Computed values

GaTi₆P₂ (space group P6̄2m, #189) by DFT-r2SCAN -> field gradient Vzz (Ga) -3.32 ×10²¹ V/m², field gradient's asymmetry (Ga) 0.00, quadrupole coupling size (Ga) 13.7 MHz, highest NQR line (Ga) 6.86 MHz, field gradient Vzz (P) 1.62 ×10²¹ V/m², field gradient's asymmetry (P) 0.00
C₁₂H₂₀MgN₂ (space group P1̄, #2) by r2SCAN+rVV10 -> field gradient Vzz (Mg) -4.37 ×10²¹ V/m², field gradient's asymmetry (Mg) 0.33, quadrupole coupling size (Mg) 21.0 MHz, highest NQR line (Mg) 6.19 MHz
UYK₂Te₄ (space group P2/m, #10) by r2SCAN+rVV10 -> field gradient Vzz (Y) 0.43 ×10²¹ V/m², field gradient's asymmetry (Y) 0.58
Sn₄Cu₄Gd₃ (space group Immm, #71) by DFT-r2SCAN -> field gradient Vzz (Cu) -1.81 ×10²¹ V/m², field gradient's asymmetry (Cu) 0.66, quadrupole coupling size (Cu) 9.62 MHz, highest NQR line (Cu) 5.15 MHz